crystal	symmetry	system	functional	remark	result
Cl4 O1 Os1 Tl1	C2/m	isolated sheet, 2 monolayers	r²SCAN+rVV10	-	density of states within about 0.2 eV of the Fermi energy 0.444 states/eV per atom
Fe1 Sc1 Si1	-	slab cut parallel to the (100) plane, around 10 Å in thickness, indices relative to the ordered structure's axes, outermost Fe exchanged for Ni	SOGGA	-	density of states within about 0.2 eV of the Fermi energy 0.592 states/eV per atom; spin polarization near E$_F$ -6.85 %; largest on-site spin moment 0.500 Bohr magnetons
Fe3 Ga2 Nb1	P$\bar{3}$m1	(10$\bar{1}$0) slab, film 7.1 angstroms in thickness	DFT-PBEsol	-	density of states within about 0.2 eV of the Fermi energy 0.920 states/eV per atom; spin polarization near E$_F$ -41.41 %; largest on-site spin moment 2.050 Bohr magnetons
YPdNiIn	F-43m	(110) surface, 4.6 Å film	HSEsol+SOC	-	density of states within about 0.2 eV of the Fermi energy 0.350 states/eV per atom
Ag1 Sb1 Se3	C2/m	-	DFT-PBEsol	-	density of states within about 0.2 eV of the Fermi energy 0.519 states/eV per atom; G$_{VRH}$ 9.96 GPa; VRH Young's modulus 27.34 GPa; Poisson's ratio from the Hill-averaged bulk and shear moduli 0.373; longitudinal wave velocity of the polycrystalline aggregate 2.892 km s⁻¹; transverse wave speed c$_T$ in a polycrystalline solid 1.303 km s⁻¹
Sr1 Tl1	Pm$\bar{3}$m	(110) slab, film 14.2 angstroms in thickness	DFT-HSE06	-	density of states within about 0.2 eV of the Fermi energy 0.518 states/eV per atom
Ga1 Rh2 Sc4	R$\bar{3}$m	(0001) slab, film 7.3 angstroms in thickness	DFT-r2SCAN	-	density of states within about 0.2 eV of the Fermi energy 0.467 states/eV per atom
Nb1 Si6 Ti2	C222	(001) slab, film 13.1 angstroms in thickness	DFT (LDA)	-	density of states within about 0.2 eV of the Fermi energy 0.577 states/eV per atom
Ti3NSe	Cmcm	(110) surface, 6.1 Å film	DFT-r2SCAN	-	density of states within about 0.2 eV of the Fermi energy 0.561 states/eV per atom
Ge1 Mn2	P$\bar{6}$2m	(10$\bar{1}$0) slab, film 11.1 angstroms in thickness	DFT-r2SCAN	-	density of states within about 0.2 eV of the Fermi energy 0.555 states/eV per atom; spin polarization near E$_F$ -36.15 %; largest on-site spin moment 3.846 Bohr magnetons
Nb6 Ta1	I4/mmm	(100) slab, film 8.2 angstroms in thickness	DFT-PBEsol	-	density of states within about 0.2 eV of the Fermi energy 0.971 states/eV per atom
Mo2Ru5	R-3m	(11-20) surface, 6.7 Å film	vdW-DF3-opt1	-	density of states within about 0.2 eV of the Fermi energy 1.227 states/eV per atom
HfPdSi	P-62m	(10-10) surface, 13.2 Å film	DFT-PBEsol	-	density of states within about 0.2 eV of the Fermi energy 0.349 states/eV per atom
Au1 Fe1 Pt2	-	slab cut parallel to the (11$\bar{2}$0) plane, thickness: approx. 8 Å	DFT-HSE06	-	density of states within about 0.2 eV of the Fermi energy 0.274 states/eV per atom; spin polarization near E$_F$ -30.83 %; largest on-site spin moment 3.452 Bohr magnetons
Pt8 Ta1	I4/mmm	(110) slab, film 5.9 angstroms in thickness	WC	-	density of states within about 0.2 eV of the Fermi energy 0.969 states/eV per atom
Nb2MoNi	P4/mmm	(110) surface, 4.5 Å film	vdW-DF-C09	-	density of states within about 0.2 eV of the Fermi energy 0.839 states/eV per atom
Au2 Pd1 Ti1	Pmmn	-	WC	-	density of states within about 0.2 eV of the Fermi energy 0.624 states/eV per atom
Cu1 O4 Y2	Cmce	(110) slab, film 12.3 angstroms in thickness	DFT-PBEsol	-	density of states within about 0.2 eV of the Fermi energy 0.191 states/eV per atom
Mo3 Ta4	C2/m	(100) slab, film 10.1 angstroms in thickness	r²SCAN+rVV10	-	density of states within about 0.2 eV of the Fermi energy 0.775 states/eV per atom
V2 Zr1	P6$_3$/mmc	(10$\bar{1}$0) slab, film 8.9 angstroms in thickness	DFT-r2SCAN	-	density of states within about 0.2 eV of the Fermi energy 1.411 states/eV per atom
TaNb2	I4/mmm	(001) surface, 14.8 Å film	DFT-PBEsol	-	density of states within about 0.2 eV of the Fermi energy 1.101 states/eV per atom
Cu2 Hg1 Se2 Si1 Te2	Fmm2	(110) slab, film 14.8 angstroms in thickness	DFT-PBEsol	-	density of states within about 0.2 eV of the Fermi energy 0.461 states/eV per atom
Au2SnSb	R3m	(11-20) surface, 10.3 Å film	DFT-PBEsol	doubtful	density of states within about 0.2 eV of the Fermi energy 0.390 states/eV per atom
Fe4 Pd2 Pt3	C2/m	-	r²SCAN+rVV10	-	density of states within about 0.2 eV of the Fermi energy 0.647 states/eV per atom; spin polarization near E$_F$ -63.74 %; largest on-site spin moment 3.329 Bohr magnetons
Au2 In1 Sn1	-	slab cut parallel to the (11$\bar{2}$0) plane, around 8 Å in thickness, indices relative to the ordered structure's axes, outermost In exchanged for Ag	DFT (LDA)	-	density of states within about 0.2 eV of the Fermi energy 0.350 states/eV per atom
Zr3ZnIn2	P4/mmm	(110) surface, 4.4 Å film	DFT-HSE06	-	density of states within about 0.2 eV of the Fermi energy 1.203 states/eV per atom
Mo3 N2	R$\bar{3}$m	(10$\bar{1}$1) slab, film 4.9 angstroms in thickness	DFT-HSE06	-	density of states within about 0.2 eV of the Fermi energy 0.325 states/eV per atom
Ti4NO	I41md	(110) surface, 12.3 Å film	HISS	-	density of states within about 0.2 eV of the Fermi energy 0.482 states/eV per atom
Sn3 Sr1 Ti1	P6$_3$/mmc	-	r²SCAN+SOC	-	density of states within about 0.2 eV of the Fermi energy 0.557 states/eV per atom
Ga2 La1 Sr1	P2$_1$/m	-	DFT-HSE06	-	density of states within about 0.2 eV of the Fermi energy 0.463 states/eV per atom
Au1 Sn4	I4$_1$/a	(110) slab, film 4.4 angstroms in thickness	DFT-r2SCAN	doubtful	density of states within about 0.2 eV of the Fermi energy 0.277 states/eV per atom
Rh1 Ti2	Cmcm	-	DFT-PBEsol	-	density of states within about 0.2 eV of the Fermi energy 0.908 states/eV per atom